- one excess H2O in molecular or dissociated (2 OH) form in a-InGaZnO (In/Ga/Zn = 1/2/1), at a site beside a void where it rests at charge 0 as two hydroxyls, with O bonded to Ga at 1.92 Å, Ga at 2.03 Å, and O bonded to Ga at 1.92 Å, Ga at 2.03 Å, Fermi level at the conduction band minimum, against water vapour: HISS (remark: a learned potential made the glass; not checked against measurements, and a related check on crystals missed; without dispersion; one site in one model; includes a lasting rearrangement of the glass) E^f (q = 0) -0.79 eV
- EtSH adsorbed on β-Si3N4(0001) with 6.0 OH and 6.0 NH per nm², coverage 0.67 × 10¹⁴ cm⁻², molecular state: rev-vdW-DF2//r2SCAN+rVV10 (remark: not checked against measurements; the surface is metastable, as it has a lower form) adsorption energy, defined as E(adsorbate/surface) − E(surface) − E(free adsorbate) -0.46 eV
- niobium metal (Im-3m), vacancy-mediated migration of silicon, occupying the Nb lattice site, associated with a missing Nb atom: RPBE on r2SCAN geometries (remark: not checked against measurements) 3D migration barrier 0.83 eV, energy of the highest solute–vacancy exchange transition state above the lowest-energy solute–vacancy pair 0.83 eV, solute–vacancy binding energy (positive = attractive) 0.44 eV
- monoclinic hafnia (P2_1/c), nearest-neighbor Sn_{Hf}–H_{i} pair, charge 0, spin 1/2, about C1 symmetry, nucleus: Hf with 7 O at 2.06 to 2.23 Å, 3.95 Å from the atom with the most spin: HSE06 (remark: this charge is never the stable one; the isotropic part lacks core polarization) ¹⁷⁷Hf Fermi contact hyperfine interaction 7.07 MHz, axial part (A∥ − A_iso)/2 of the ¹⁷⁷Hf hyperfine tensor 0.77 MHz
- amorphous SiO2 with 4.1 OH per nm², reaction O-H* + SiHCl3 → O-SiHCl2* + HCl, 1.45 nm² cell: r2SCAN+rVV10 (remark: this method missed its lab check on barriers; one patch of a glass that a learned potential made; the adsorbed and transition states count from slightly different forms of the surface; the reference surface relaxed to a lower form; the slab has a lower form) E_TS − E_IS, with the adsorbed state as initial state (IS) 0.78 eV
- reaction Mo(PhEt)2* → Mo(PhEt)* + PhEt* on Mo(110) precovered with 9.1 H per nm², 1.75 nm² cell, PhEt: ethylbenzene: harmonic transition-state theory on optB88-vdW//rev-vdW-DF2 (remark: the same calculation in rev-vdW-DF2 missed its lab check on clean surfaces' barriers; the path may rise further; any barrier to entering the layer is left out; only an estimate, as no saddle converged; may be too fast, as any rise to the separated fragments isn't counted) log10(s_r) at 300 °C, with s_r the reactive sticking coefficient without blocking by the layer -0.2
- gaseous Rh(CO)2⁺, singlet, cation of: dicarbonylrhodium: ωB97M-V//ωB97X-D3(BJ) (remark: a ground state's spin is unsure) E(triplet) − E(singlet) -0.08 eV
- the aqueous cleavage of the Si-N bond of Si(NHSiH3)(NH2)2-NH2 (a cluster model of silicon nitride) by acid hydrolysis with H3O⁺, 3 further explicit waters, etchant at 1 mol/L, associative path: LC-ωPBE-D3(BJ)/SMD//B3LYP-D4 (remark: this method missed its lab check; in ωB97M-V/SMD it lies below a neighboring minimum, so is no barrier from that side) G_rel of the 2nd TS (H transfer, 25 °C, reference: reactants at infinite separation) -18.3 kJ/mol, Gibbs energy ΔG of transition state 3 (involving 2 hydrogen transfers) at 25 °C referenced to the reactants at infinite separation -6.8 kJ/mol
- gas-phase dissociation Nb(NtBu)H2 → Nb(NtBu)H + H: r2SCAN-D4//ωB97X-D3(BJ) (remark: not checked against measurements) dissociation energy at 0 K 2.92 eV
- Mn–Rb pair (neutral atoms, isolated), lowest-lying state found, unrestricted orbitals: scalar-relativistic r2SCAN ⟨S²⟩ at 3.25 Å 12.03, ⟨S²⟩ at 3.5 Å 12.03
- CH2CCCHCHCH adsorbed on Rh(211): rev-vdW-DF2 Bader net charge Q_ads -0.66 e, ΔΦ upon adsorption (1 adsorbate per 1.07 nm²) -0.58 eV, highest adsorbate normal-mode frequency (harmonic approximation) 3076 cm^-1
- HCN on the Al/Rh-terminated (110) surface of RhAl: r2SCAN+rVV10//rev-vdW-DF2 (remark: the same calculation in rev-vdW-DF2 missed its lab check) energy of adsorption (negative = exothermic) -1.56 eV, E_form (ref. CH4(g), NH3(g), H2(g)) 2.02 eV
- platinum dialuminide (Fm-3m), chlorine trapped by the platinum vacancy, Cl coordinated by 8 Al, vacancy formation energy included, Cl referenced to Cl2 gas and removed Pt to elemental Pt: r2SCAN+rVV10 on rescaled r2SCAN geometries (remark: not checked against measurements) solution energy without ZPE correction 1.95 eV, E_sol incl. r2SCAN ZPE 1.95 eV
- gaseous PMe2: PBE0-D3(BJ) R(P-C), central atom-ligand 1.839 Å, q(P) of the central atom, IAO 0.34 e, Bader charge of the central P atom 1.01 e
- Ir(211) surface under thermal ALD of Ir with Ir(CH2CHCH2)3, O3 and H2 supplied in turn, doses: 10 Pa for 2 s then 100 Pa for 10 s then 100 Pa for 10 s, with 5 s purges: a mean-field microkinetic model on RPBE//rev-vdW-DF2 (worse than guessing on published processes) (remark: this model missed its lab check; every site acts as a step edge in the model; the precursor already loosens a ligand as it lands; the model has no sink for the precursor's carbon, so any that stays limits growth; etching; that may be false, as this functional puts deposition too far uphill; etching may be this functional's error) net Ir growth per cycle at 100 °C -6.6e+06 atoms/nm², net Ir growth per cycle at 300 °C -5.3e+06 atoms/nm², net Ir growth per cycle at 400 °C -4.9e+06 atoms/nm²
- gas-phase ion-pair dissociation e⁻ + InCl(OH) → In(OH)⁺ + Cl⁻ + e⁻: PBE0-D3(BJ)//ωB97X-D3(BJ) (remark: not checked against measurements) 0 K thermochemical threshold energy 7.53 eV